Computed values

amorphous InGaZnO4, In atom (bonded to 4 O and 1 H; to 5 O without the defect; 1.89 Å from the defect) at an O vacancy holding one H (charge +1; as H on metal; the missing O was bonded to 2 In, 1 Ga and 1 Zn; nearest metals In at 2.0 Å, Zn at 2.1 Å, Ga at 2.2 Å, In at 2.8 Å and Zn at 3.2 Å) by r2SCAN (remark: such values missed their lab check, which had only other elements; a learned potential made the glass) -> C_Q(¹¹⁵In) -123 MHz, electric-field-gradient (EFG) asymmetry η 0.33